monoclinic ZrO2 [P21/c], fourfold O site by HSE06 hybrid DFT => nearest-neighbor O–O distance 2.54 Å, O–O distance to the 2nd nearest O neighbor 2.58 Å